rhombohedral Hf3Te2Se (R32) was studied in PBEsol, where its ΔHf equals -0.89 eV atom⁻¹.